Simulation summary

LAK on r2SCAN geometries predicts that an In atom (bonded to 5 O; 3.65 Å from the defect) at two interstitial H from a split H2 (charge 0; as one H on metal and a hydroxyl; the metals nearest to either H are Zn at 1.6 Å, Ga at 2.4 Å, Zn at 2.5 Å, Ga at 2.6 Å and Zn at 2.7 Å) in amorphous InGaZnO4 of low density (5.53 g/cm³) (remark: such values missed their lab check, which had only other elements; a learned potential made the glass) has a quadrupole coupling C_Q of ¹¹⁵In of 119 MHz. DLPNO-CCSD(T)/CBS//B3LYP-D4 plus ωB97M-V/SMD solvation gives the aqueous cleavage of the Si-O bond of Si(CH3)(OH)2-OSiH3 (a cluster model of a low-k organosilicate) by OH⁻ (2 further explicit waters, etchant at 1 mol/L, associative path) (remark: this method missed its lab check; the change with temperature is unreliable) a log10 of the Eyring rate per bond in s⁻¹ (80 °C, 1 mol/L of etchant) of 4.0. LAK on r2SCAN geometries gives a Ga atom (bonded to 4 O; 2.75 Å from the defect) at interstitial H (charge -1; as H on metal; nearest metals Zn at 1.6 Å, Ga at 1.8 Å, Ga at 2.4 Å, Ga at 2.8 Å and Ga at 2.9 Å) in non-crystalline In–Ga–Zn oxide with [In]:[Ga]:[Zn] = 1:4:1 (remark: such values missed their lab check; a learned potential made the glass; usually not the lowest form at this charge; includes a lasting rearrangement of the glass) a quadrupole coupling C_Q of ⁷¹Ga of 22.9 MHz. CCSD(T)//ωB97X-D3(BJ) gives the gas-phase abstraction YCl3 + CH3 → YCl2 + CH3Cl (remark: the same calculation in ωB97M-V missed its lab check on transition metals' reaction enthalpies) a reaction enthalpy at 298 K of 169.6 kJ/mol. HSE06 gives a Ni dopant on a Hf site in zircon-type hafnium silicate (most stable geometry for each charge state) (remark: the supercell may bias an open shell's anisotropy; not checked against measurements) a change in formation energy at a hydrostatic volume change of -1.5% (charge -1, Fermi level at the valence band top) of -76 meV, a change in formation energy at a hydrostatic volume change of +1.5% (charge -1, Fermi level at the valence band top) of 54 meV, a change in formation energy at -2% biaxial strain in the (001) plane (charge -1, Fermi level at the valence band top) of -288 meV, a change in formation energy at +2% biaxial strain in the (001) plane (charge -1, Fermi level at the valence band top) of 86 meV, a change in formation energy at -1% strain under uniaxial stress along [100] in the most favourable orientation (charge -1, Fermi level at the valence band top) of -75 meV and a change in formation energy at +1% strain under uniaxial stress along [100] in the most favourable orientation (charge -1, Fermi level at the valence band top) of 18 meV. ωB97M-V/SMD//B3LYP-D4 gives the aqueous cleavage of the Si-Ge bond of SiH3-GeH3 (a cluster model of SiGe) by HF2⁻ with NH4⁺ (3 further explicit waters, etchant at 1 mol/L, its parts already together, an alternative to the lowest path found, associative path) (remark: this method missed its lab check; ωB97M-V's barriers for Ge and SiGe are far above those from measured etch rates) a Gibbs energy barrier at 25 °C (largest rise from the reactants or any minimum reached first) of 86.3 kJ/mol. LAK on r2SCAN geometries predicts that a Ga atom (bonded to 4 O; 3.16 Å from the defect) at an O vacancy (charge 0; the missing O was bonded to 1 In, 1 Ga and 1 Zn; nearest metals Ga at 1.7 Å, Zn at 1.7 Å, In at 2.9 Å, Ga at 3.1 Å and Ga at 3.2 Å) in amorphous In-Ga-Zn oxide (In:Ga:Zn = 1:2:1) (remark: such values missed their lab check; a learned potential made the glass; includes a lasting rearrangement of the glass) has a quadrupole coupling C_Q of ⁷¹Ga of -22.7 MHz. G0W0@ωB97X-D3(BJ)//ωB97X-D3(BJ) gives gaseous Ga(acac)2 (name: bis(acetylacetonato)gallium) (remark: not checked against measurements) a binding energy of occupied level 7 (counted from the highest, with levels of like energy grouped) of 11.1 eV, a binding energy of occupied level 8 (counted from the highest, with levels of like energy grouped) of 11.3 eV, a binding energy of occupied level 9 (counted from the highest, with levels of like energy grouped) of 11.4 eV, a binding energy of occupied level 10 (counted from the highest, with levels of like energy grouped) of 11.8 eV, a binding energy of occupied level 11 (counted from the highest, with levels of like energy grouped) of 11.9 eV and a binding energy of occupied level 12 (counted from the highest, with levels of like energy grouped) of 12.4 eV. LAK on r2SCAN geometries predicts that the P-4m2 phase of InAlP$_{2}$ with magnesium substituted for 3.12% of its aluminum atoms (3.4×10²⁰ dopants per cm³) (periodically doped ordered alloy, neutral impurities, r2SCAN cell parameters from before doping, excluding SOC) (remark: the same calculation in HSE06 missed its lab check) has an optical effective mass (undoped host with as many holes in rigid bands) of 0.636 m_e and a unscreened plasma energy (undoped host with as many holes in rigid bands) of 0.859 eV. r2SCAN+rVV10 predicts that one Ne atom in glassy LaAlO$_{3}$ (at one cell's bottleneck, in a ring of 1 Al, 3 La and 4 O atoms, centred 1.68 Å from the nearest atom of the undisturbed glass, closest contact Ne to O 2.40 Å) (remark: not checked against measurements; a learned potential made the glass; bonds of the glass change; a structure isn't fully relaxed; a lower site may be missing) has a barrier to diffusion (highest point of the easiest path through the glass, relative to the lowest site) of 1.27 eV. DD-r2SCAN gives a C dopant on an O site in hexagonal lanthanum oxide (P$\bar{3}$m1) (total magnetization (μB): 0 for q = +4, 1 for q = +3, metastable minimum for q = +4) (remark: one charge is never the lowest (negative U); such values missed their lab check) an emission width at 0 K (electron capture at charge +4) of 0.51 eV. transition-state theory on RPBE with PBEsol's prefactor gives a single Ta adatom at a B step (with a triangular microfacet) of Ru(0001) (remark: the same calculation in r2SCAN+rVV10 missed its lab check on barriers) a rate per path of hopping on the terrace (25 °C) of 14000 s⁻¹, a rate per path of hopping on the terrace (100 °C) of 620000 s⁻¹, a rate per path of hopping on the terrace (250 °C) of 4.6e+07 s⁻¹ and a rate per path of hopping on the terrace (400 °C) of 5e+08 s⁻¹. r2SCAN predicts that one impact of a neutral 25 eV Kr atom on fluorinated monoclinic HfO2(-111), with 18.3 F per nm² (incident along the normal, on a line that passes 1.14 Å from F 1.0 Å above the top and 1.30 Å from Hf 0.5 Å below the top, slab at 0 K) (remark: not checked against measurements; one trajectory, not a mean; too near zero to tell its sign) has a lasting energy change (of the relaxed slab and whatever left it, at rest, over the untouched slab and the free projectile) of 0.00 eV. r2SCAN+rVV10 predicts that a substrate-free Hf$_{0.5}$Zr$_{0.5}$O$_{2}$ film 3 cation layers thick, cut parallel to the (101) plane of the tetragonal P42/nmc crystal (planes indexed in a 3.6 × 3.6 × 5.2 Å lattice, alternating hafnium and zirconium planes, 2 F replacing oxygen at each of 4 site(s) per 45 Å² per face) (remark: not checked against measurements; it may have no barrier to the lower form; only metastable) has a mean bond length of F bound to 1 cation (at the face with the higher vacuum level) of 1.88 Å, a mean Bader charge of F bound to 1 cation (at the face with the higher vacuum level) of -0.63 e, a mean bond length of F bound to 3 cations (at the face with the higher vacuum level) of 2.19 Å, a mean Bader charge of F bound to 3 cations (at the face with the higher vacuum level) of -0.77 e, a mean bond length of O bound to 4 cations (at the face with the higher vacuum level) of 2.23 Å and a mean Bader charge of O bound to 4 cations (at the face with the higher vacuum level) of -1.34 e. harmonic transition-state theory on rev-vdW-DF2 gives the reaction TiCpCl3* → TiCpCl2* + Cl* on Al-terminated Al3Ti(110) precovered with 2.9 CH3CH(CH2)CH3 per nm² (A = 1.4 nm²) (remark: this method missed its lab check on clean surfaces' barriers; the program warned about an electronic state; the layer rearranges into a higher form than its reference, and a lower one may exist; the search may have missed a lower arrangement of the layer; may be too fast, as any rise to the separated fragments isn't counted) a log10 of the forward rate constant in s⁻¹ (200 °C) of 6.3, a log10 of the forward rate constant in s⁻¹ (300 °C) of 7.1 and a log10 of the forward rate constant in s⁻¹ (400 °C) of 7.7. PBEsol predicts that the band of the O-H stretch of weakly hydrogen-bonded OH bonded to Si (one mode per cell) at the reacting site before the step O-H* + (O)2MoCl3* → (O)3MoCl2* + HCl (earlier: MoCl5 binds at O-H and loses Cl as HCl, then the grafted group loses Cl as HCl to another O-H) on a-SiO$_{2}$ surface at a coverage of 4.1 OH/nm² (simulation cell of 1.5 nm²) (remark: one small patch, and a learned potential made the glass) has a mean length of the stretching bonds of 0.987 Å. r2SCAN predicts that the Hf–Hf complex (Hf$_{Si}$–Hf$_{Si}$) in β-silicon nitride (P6$_{3}$/m) (charge state -2) has a Bader charge of N (one atom 1.3 Å from the defect's centre) of -1.92 e, a Bader charge of Si (one atom 2.3 Å from the defect's centre) of 2.29 e, a Bader charge of N (one atom 2.6 Å from the defect's centre) of -2.16 e, a Bader charge of N (one atom 2.7 Å from the defect's centre, the lower in value of 2 sorts there) of -2.20 e, a Bader charge of N (one atom 2.7 Å from the defect's centre, the higher in value of 2 sorts there) of -2.12 e and a Bader charge of Si (one atom 2.9 Å from the defect's centre) of 3.08 e. optB88-vdW on rev-vdW-DF2 geometries gives an ordered monolayer of the carboxylic acid C13H23F3O2 (R-COOH → RCOO* + ½ H2, R = 12,12,12-trifluorododecyl) on bare W(110) surface (remark: not checked against measurements; a small difference, which magnifies errors; at one density or more, a carboxylate has bent over, and binds through its carbon too) a reaction energy per added molecule (on going from 3.54 to 4.04 per nm², negative if favourable) of -2.5 eV and a reaction energy per added molecule (on going from 4.04 to 4.72 per nm², negative if favourable) of -4.0 eV. binary-encounter-Bethe (BEB) theory on G0W0 levels//ωB97X-D3(BJ) predicts that gaseous SiH2(NMe2)2 (name: bis(dimethylamino)silane) (remark: not checked against measurements) has a total electron-impact ionization cross section at 70 eV of 21.2 Å², a total electron-impact ionization cross section at 100 eV of 20.5 Å², a total electron-impact ionization cross section at 200 eV of 16.0 Å², a total electron-impact ionization cross section at 500 eV of 9.30 Å² and a total electron-impact ionization cross section at 1000 eV of 5.61 Å². DLPNO-CCSD(T)/CBS//B3LYP-D4 plus ωB97M-V/SMD solvation with no outer waters predicts that the uptake of one C$_{2}$H$_{4}$O$_{2}$ by aqueous [AsO$_{2}$(C$_{2}$H$_{3}$O$_{2}$)(OH)]⁻ to form [AsO(C$_{2}$H$_{3}$O$_{2}$)$_{2}$(OH)$_{2}$]⁻ (ligand, in any protonation state: acetate) (remark: not checked against measurements, and ωB97M-V/SMD's mean absolute error on binding constants is 9.3 log units) has a log10 of the equilibrium constant at 25 °C of -6.6. RPBE on r2SCAN geometries predicts that Ca diffusion by exchange with a vacancy in titanium diboride (TiB$_{2}$) (P6/mmm) (replacing titanium, with a titanium-site vacancy as its partner) (remark: not checked against measurements; activation energies built on it missed their lab check) has a migration barrier (within the (001) plane) of 5.56 eV, a upper bound on the migration barrier (in all three dimensions) of 9.05 eV and a top of the highest hop in which the guest moves (above the lowest guest-vacancy pair) of 3.36 eV. r2SCAN gives an O atom (bonded to 3 In; 3.89 Å from the defect) at interstitial H (charge -1; as a hydroxyl; nearest metals In at 2.5 Å, In at 2.7 Å, In at 2.8 Å, Ga at 2.8 Å and Ga at 2.9 Å) in non-crystalline In–Ga–Zn oxide with [In]:[Ga]:[Zn] = 10:1:1 (remark: not checked against measurements; a learned potential made the glass; it may ionize in a larger cell; metals trap two of the electrons, and in HSE06 such forms are almost never as stable as charge +1; without the cell's charged background, about 0.2 eV higher per unit of positive charge; with the core hole its sign may differ) an initial-state O 1s binding-energy shift (relative to its element's mean in the defect-free film) of -0.70 eV and an initial-state O 1s binding-energy shift (relative to the same atom without the defect) of -0.13 eV. PBEsol on r2SCAN+rVV10 geometries gives perovskite SrTiO$_{3}$ with 2 Na substituting for Sr and 1 O vacancy per 8 formula units (most stable configuration found, fully relaxed, P1 symmetry, pseudocubic a ≤ b ≤ c) (remark: this method missed its lab check; its symmetry isn't settled) an optical permittivity along a of 6.11, an optical permittivity along b of 6.02 and an optical permittivity along c of 5.70. r2SCAN ΔSCF on HSE06 geometries gives a Hf atom (bonded to 5 O at 2.00 to 2.18 Å and 1 H at 2.04 Å; bonded to the added H; 4.0 Å into the amorphous HfO2 from the SiO2/HfO2 interface nearest the channel's lower face) at interstitial H (charge -1; 3.7 Å into the amorphous HfO2 from the SiO2/HfO2 interface nearest the channel's lower face) in a stack of HfO$_{2}$/SiO$_{2}$ (IL)/Si(110) (remark: atoms' shifts narrowly missed their lab check; one small model of the interface; includes a wider rearrangement of the stack; without the defect, a final state kept from drawing electrons into an empty level; a final state kept from drawing electrons into an empty level; the frozen core made Hf's shifts 21% too large in test molecules) a core-level Hf 4f binding-energy shift (relative to the same atom without the defect) of 0.11 eV.